Calculated properties

formula, case, method, remark, result
amorphous InGaZnO4 quenched at 270 K/ps, "Ga atom (bonded to 5 O; 2.57 Å from the defect) at interstitial H (charge -1; as a hydroxyl; nearest metals Ga at 2.5 Å, Ga at 2.6 Å, Zn at 2.6 Å, In at 2.7 Å and Ga at 2.8 Å)", HSE06 on r2SCAN geometries, "such values missed their lab check; a learned potential made the glass; it may ionize in a larger cell; metals trap two of the electrons, and in HSE06 such forms are almost never as stable as charge +1; includes a lasting rearrangement of the glass", C_Q(⁷¹Ga) 28.7 MHz
"N,N'-dimethyl-2,4-pentanediimine (enamine) adsorbed on α-cristobalite SiO2(101) with 4.9 single silanols per nm²", "coverage 0.61 per nm², reacted: C7H15N2 (with H from the surface, unbound)", r2SCAN+rVV10, this method missed its lab check; other products may be lower, reactive adsorption energy from the gas (negative if exothermic) -1.27 eV